First-principles data

dissociation step *Ru(C₂H₅)(CO) → *Ru(C₂H₅) + *CO on the (0001) facet of Ru by harmonic transition-state theory on rev-vdW-DF2 (remark: this method missed its lab check on barriers) -> lg(k_fwd/s⁻¹) at 200 °C 10.2, lg(k_fwd/s⁻¹) at 300 °C 10.7, lg(k_fwd/s⁻¹) at 400 °C 11.1, log₁₀(k_−1/s⁻¹), reverse step, per site with θ = 1 for each reacting adsorbate, T = 300 °C 9.3
reaction Mo(CH2CHCH2)Cp(CO)2* → Mo(CH2CHCH2)Cp(CO)* + CO* on Mo(321) by harmonic transition-state theory on optB88-vdW//rev-vdW-DF2 (remark: the same calculation in rev-vdW-DF2 missed its lab check on barriers; the barrier may be far too high, as the path may not begin at the reactant's lowest pose) -> lg(k_fwd/s⁻¹) at 200 °C -1.4, lg(k_fwd/s⁻¹) at 300 °C 1.3, lg(k_fwd/s⁻¹) at 400 °C 3.2, log₁₀(k_−1/s⁻¹), reverse step, per site with θ = 1 for each reacting adsorbate, T = 300 °C -6.9, log10 of the reaction probability per gas-surface collision at 300 °C 0.0
NH₂* → NH* + H* on Rh(111) precovered with 7.9 × 10¹⁴ NH cm⁻², 1.01 nm² cell by harmonic transition-state theory on r2SCAN+rVV10//rev-vdW-DF2 (remark: the same calculation in rev-vdW-DF2 missed its lab check on clean surfaces' barriers; the layer rearranges into a higher form than its reference, and a lower one may exist; the barrier may be too high, as the path starts above the reactants' lowest state; the slab's lower magnetic state isn't used) -> lg(k_fwd/s⁻¹) at 200 °C -0.7, lg(k_fwd/s⁻¹) at 300 °C 1.7, lg(k_fwd/s⁻¹) at 400 °C 3.4
SiH₂F* dissociation to SiHF* + H* at the (111) surface of iridium by harmonic transition-state theory on RPBE//rev-vdW-DF2 (remark: the saddle is mainly another motion than the bond's breaking) -> lg(k_fwd/s⁻¹) at 200 °C 12.1, lg(k_fwd/s⁻¹) at 300 °C 12.1, lg(k_fwd/s⁻¹) at 400 °C 12.1, log₁₀(k_−1/s⁻¹), reverse step, per site with θ = 1 for each reacting adsorbate, T = 300 °C 3.5